{"compound": "monoclinic Bi₃SbSe₃", "space_group": "P2₁/m", "method": "r²SCAN+rVV10", "E_f [eV atom⁻¹]": -0.2}